Computed values

1. cubic CdSe(110) grown on CaO(100): r2SCAN+rVV10 work of interfacial separation 0.42 J/m², d_min (film–substrate) 2.28 Å, interface dipole Δ 1.57 eV
2. HfO2 with a crystalline Pd3Nb metal gate, with 7 interfacial O atoms per nm²: DFT (r2SCAN) (remark: a learned potential made the glass) workfunction of the detached gate metal 5.589 eV, work of adhesion W_ad for rigid separation 3.832 J/m²